DFT results

Mg3Zr (P4/mmm), neutral Mg-on-Zr antisite, 32-atom cell
functional: r2SCAN
density of states within about 0.4 eV of the Fermi level: 0.573 states/eV per atom

ScAuGa (P-6m2), neutral Au-on-Ga antisite, 36-atom cell
functional: PBEsol
remark: doubtful
density of states within about 0.4 eV of the Fermi level: 0.503 states/eV per atom

Ni$_2$Zr$_2$Ge$_3$ (P2$_1$/m)
functional: HSE06
density of states within about 0.4 eV of the Fermi level: 0.311 states/eV per atom

A15 Nb$_3$Ge, Mg replacing Nb (MgNb), 16.7% Mg-doped
functional: AM05
density of states within about 0.4 eV of the Fermi level: 0.703 states/eV per atom

HfRu$_2$In (P4/mmm)
functional: MS0
density of states within about 0.4 eV of the Fermi level: 0.612 states/eV per atom

TaRh (Pmma), W replacing Ta (WTa) (site 1 of 2), substitution level 1/12
functional: SOGGA
density of states within about 0.4 eV of the Fermi level: 0.791 states/eV per atom

MoAlB$_4$ (Immm), C replacing B (CB), substitution level 1/16
functional: HSE06
density of states within about 0.4 eV of the Fermi level: 0.221 states/eV per atom

SrLa$_3$MgIn$_3$ (R3m)
functional: vdW-DF-C09
density of states within about 0.4 eV of the Fermi level: 0.777 states/eV per atom

Y$_8$CTe$_3$S$_3$ (R$\bar{3}$m), neutral H interstitial ($\mathrm{H_{i}}$), 30 atoms per supercell
functional: HSE12s
density of states within about 0.4 eV of the Fermi level: 0.343 states/eV per atom

Ca$_2$Pt$_3$PdAl$_4$ (P$\bar{4}$m2)
functional: PBEsol
density of states within about 0.4 eV of the Fermi level: 0.496 states/eV per atom

LaAl3Si (I4mm), neutral Al vacancy (4-fold site), 25-atom cell
functional: r2SCAN
density of states within about 0.4 eV of the Fermi level: 0.440 states/eV per atom

Hf6InGaN (P3m1)
functional: rVV10
density of states within about 0.4 eV of the Fermi level: 0.850 states/eV per atom
highest zone-centre vibration of the computed cell: 459.8 cm⁻¹
energy of mixing from Hf6In2N and Hf6Ga2N in the P-3m1 structure: 8.969 meV/atom

Pd$_5$AuInBi (Immm)
functional: r2SCAN
remark: doubtful
density of states within about 0.4 eV of the Fermi level: 0.408 states/eV per atom

YNiP$_2$ (I$\bar{4}$m2)
functional: GAM
density of states within about 0.4 eV of the Fermi level: 0.313 states/eV per atom

Ca$_5$Ag$_2$Al (Fmmm)
functional: HSE06
density of states within about 0.4 eV of the Fermi level: 0.532 states/eV per atom

TiIr6Rh (Fm-3m), Co substituting for Rh, 1 in 4
functional: r2SCAN+rVV10
density of states within about 0.4 eV of the Fermi level: 0.798 states/eV per atom
spin polarisation near the Fermi level: 0.15 %
largest spin moment on one atom: 1.957 μB